Computed values

| crystal | space group | system | theory | remark | result |
|---|---|---|---|---|---|
| orthorhombic CoCuIn2 intermetallic | Imm2 | - | MACE-MPA-0 (machine-learned potential) | - | V/N 17.7 A^3/atom |
| trigonal tin cadmium zinc oxide Sn3CdZn2O6 | P3m1 | - | r²SCAN | - | N(E) within ~0.4 eV of E_F 0.173 states/eV per atom |
| triclinic cesium magnesium beryllium bromide CsMgBeBr5 | P1 | - | WC | - | calculated band-gap energy 4.20 eV |
| trigonal CdS2SeZn2 | P3m1 | - | HSE12 | doubtful | calculated band-gap energy 0.54 eV |
| Ag2CuAsTe4 | I-4 | +2% biaxial strain in the (110) plane, other dimensions held | TM | - | N(E) within ~0.2 eV of E_F 0.298 states/eV per atom |
| cubic Cr2Co intermetallic | Fd-3m | -1% equibiaxial strain in (111) | GGA-PBEsol | doubtful: the average over energy may be far from the value at the Fermi level itself, and can even change the other way | N(E) within ~0.2 eV of E_F 1.064 states/eV per atom |
| Y4Si3Ge5 | C2 | - | r²SCAN | - | theoretical density 5.351 g cm⁻³; mean NN distance 2.641 Å; a 5.586 Å; unit-cell parameter b 15.97 Å; c-axis lattice parameter 5.589 Å; conventional unit cell angle β 90.11 ° |
| hexagonal At2BiH | P63/mmc | - | HSE06+D3(BJ) | - | calculated smallest direct gap 1.421 eV |